formula	case	method	nearest-neighbor distance from the molecule's O to surface Mo [angstrom]	shortest Mo(molecule)–Mo(surface) distance [angstrom]	vertical distance of the precursor's Mo above the undisturbed layer's highest heavy atom [angstrom]	adsorbate net charge from Bader analysis [e]
clean Mo(110) surface	MoO2Cl2 adsorbed on a full inhibitor layer of benzenethiol (bound by PhSH → C6H5S* + ½ H2; 2.0 per nm²), less one molecule per cell,, 1.54 nm² supercell	r²SCAN+rVV10	2.10	2.70	0.0	-1.87